Simulation summary

We ran PBE on a (100)-oriented surface of HfTiGa2As2 (space group C2) (8.9 Å thick) and found that its density of states within about 0.2 eV of the Fermi level is 0.606 states/eV per atom.
We ran r2SCAN on Al2In2Sb3N (space group Cmm2) and found that its mean distance from Al to its nearest neighbour is 1.921 Å.
When an atomically thin sheet of HfSn2Se6 (space group C2/m) (2-layer) is calculated with PBE+D3(BJ), the calculated smallest direct gap is 0.787 eV.
We ran PBE on La2Br5Cl (space group Pm) (remark: doubtful: it includes the strain energy of another functional's geometry) and found that its formation energy is -2.17 eV per atom.
When a (100)-oriented surface of SrCaH4 (space group Pmn21) (5.6 Å thick) is calculated with PBE, the surface energy is 0.57 J/m².
When a (11-20)-oriented surface of InGaAlAs3 (space group P3m1) (4.2 Å thick) is calculated with r2SCAN, the calculated smallest direct gap is 2.114 eV.
We ran SevenNet-0 (machine-learned potential) on ZrRuNiSi2 (space group I-4m2) (remark: without LO-TO splitting) and found that its highest zone-center phonon frequency is 475 cm⁻¹.
When a (111)-oriented surface of diamond (carbon) (film thickness: 6.2 Å, termination: H) is calculated with PBEsol, the distance between the film's outermost nuclei other than H is 4.576 Å and the shortest distance between two atoms other than H is 1.529 Å.
When an atomically thin sheet of Sn3SSe5 (space group R3) (2-layer) is calculated with PBE+D3(BJ), the hole mass (harmonic mean over directions) is 0.367 m_e.
When SnZnSe2 (space group R3m) is calculated with PBE+D3(BJ), the hole mass (harmonic mean over directions) is 0.278 m_e.
We ran PBEsol on the Mn_Cu defect (site 1 of 2) in kesterite-type copper zinc tin selenide (biaxial ε∥ = +2.4% on (001), doping level 1/8) (remark: doubtful: the moment doesn't fit the electron count, so bands are partly filled on this k-mesh) and found that its net spin moment of the cell is 4.444 μB and its largest spin moment on one atom is 3.953 μB.
When a thin film exposing the (100) face of Ga2Al2P3Cl3 (≈10-Å-thick layer, indices in the ordered crystal's lattice basis) is calculated with HSE06@PBE, the calculated smallest direct gap is 2.298 eV.
When the (11-20) surface of InAlN2 (space group P3m1) (6.6 Å film) is calculated with r2SCAN, the mean distance to the nearest neighbour is 1.926 Å, the distance between the film's outermost nuclei is 5.545 Å and the shortest distance between two atoms is 1.770 Å.
When MnCoGe2 (space group P6/mmm) is calculated with LDA, the density of states within about 0.4 eV of the Fermi level is 0.726 states/eV per atom, the spin polarisation near the Fermi level is 16.89 % and the largest spin moment on one atom is 1.492 μB.
We ran PBEsol on the neutral B_i defect in C15 HfZn2 (24-atom simulation cell, Hf-rich chemical potentials) and found that its formation energy is 1.36 eV.
When PbSiGe18 (space group Pm) is calculated with PBE (remark: doubtful: it includes the strain energy of another functional's geometry), the energy of mixing from SiGe9 and PbGe9 in the R3m structure is 0.783 meV/atom.
When a (10-10)-oriented surface of tungsten mononitride (space group P63mc) (5.0 Å thick) is calculated with PBE, the work function is 5.05 eV. In experiments on WN (phase not stated), the work function is 5 eV (capacitor top electrode material).
We ran LDA on Hg substituting for In (site 2 of 2) in In2ScGaO6 (space group R3) (1 in 8) (remark: doubtful: a missing or small moment may come from starting with too little spin, or none) and found that its net spin moment of the cell is 0.000 μB and its largest spin moment on one atom is 0.000 μB.
When a (001)-oriented surface of iridium (11.5 Å thick) is calculated with optB86b-vdW, the work function is 5.78 eV. Experiment gives the (001) surface of Ir (Fm-3m) a work function of 5.67 eV (fcc, single crystal, (001) face).
We ran r2SCAN on a (10-10)-oriented surface of wurtzite gallium(III) antimonide (space group P63mc) (14.9 Å thick) and found that its ionization potential is 4.62 eV. Measurements on GaSb (F-43m) find an ionisation energy of 4.76 eV.
When PtPdGeSi (space group Pmn21) is calculated with optB88-vdW (remark: doubtful: it includes the strain energy of another functional's geometry), the formation energy is -0.43 eV per atom.
We ran WC on a thin film exposing the (110) face of zinc monoselenide (thickness ≈ 12 Å) and found that its electron affinity is 4.01 eV.
We ran PBEsol on S substituting for B in TiNbB4 (space group P6/mmm) (1 in 16) and found that its lattice constant a is 3.092 Å, its lattice constant c is 6.525 Å, its mean distance from the doped site to its 3 nearest neighbours is 1.920 Å and its change in volume per atom is 3.204 %.
When the Ga_Zn defect (site 2 of 2) in Zn3P2S8 (space group P-4n2) (1/6 substitution) is calculated with PET-OMat-S (machine-learned potential), the substitution energy is 0.80 eV.